Simulation summary

We ran r²SCAN+rVV10 on Sc4SbS3 in P63/mmc, hexagonal and found that its electronic DOS in a window of about ±0.4 eV centered on the Fermi energy is 0.467 states/eV per atom.

When a neutral strontium interstitial in Sr2IrZn in R3m, rhombohedral (28-atom supercell) is calculated with DFT-r2SCAN, the electronic DOS in a window of about ±0.4 eV centered on the Fermi energy is 0.586 states/eV per atom.

When a selenium substitutional on phosphorus (site 1 of 2) in LaYIr2P2O2 in P4mm, tetragonal (1 out of 8) is calculated with vdW-DF-cx, the electronic DOS in a window of about ±0.4 eV centered on the Fermi energy is 0.250 states/eV per atom.

When La2Ni3AgSi4 in P-4m2 is calculated with DFT-HSE06, the electronic DOS in a window of about ±0.4 eV centered on the Fermi energy is 0.377 states/eV per atom.

When a zinc substitutional on cobalt in Y2CoPtC in P4/mmm, tetragonal (1 out of 6) is calculated with DFT-r2SCAN, the electronic DOS in a window of about ±0.4 eV centered on the Fermi energy is 0.467 states/eV per atom.

When a lithium substitutional on magnesium in MgRhZn in I4mm, tetragonal (1 out of 9) is calculated with HISS, the electronic DOS in a window of about ±0.4 eV centered on the Fermi energy is 0.197 states/eV per atom.

When Sn5HgSe6 in C2/m, monoclinic is calculated with BEEF-vdW, the electronic DOS in a window of about ±0.4 eV centered on the Fermi energy is 0.282 states/eV per atom.

We ran TM on a neutral In vacancy in AuInSn in P63mc (24-atom cell) and found that its electronic DOS in a window of about ±0.4 eV centered on the Fermi energy is 0.417 states/eV per atom.